- Ca₂O₃Sc in Immm: r2SCAN dip position in the reflection spectrum 410 nm, R at the reflectance dip 2 %
- Zr2Pt3 in Cmcm: r2SCAN dip position in the reflection spectrum 670 nm, R at the reflectance dip 38 %
- P₂RhS₃Y₆ in C2/m: r2SCAN dip position in the reflection spectrum 700 nm, R at the reflectance dip 28 %
- B₂MoZr₂ in P4/mbm: r2SCAN dip position in the reflection spectrum 580 nm, R at the reflectance dip 44 %
- CoFe₂Rh in P4/mmm: r2SCAN dip position in the reflection spectrum 580 nm, R at the reflectance dip 52 %
- ordered RuGe₀.₂Si₀.₈ in P4/mmm: r2SCAN dip position in the reflection spectrum 660 nm, R at the reflectance dip 40 %
- Fe₃Mn in Pm-3n: r2SCAN dip position in the reflection spectrum 510 nm, R at the reflectance dip 53 %
- SnV₃ in Pm-3n: r2SCAN dip position in the reflection spectrum 460 nm, R at the reflectance dip 52 %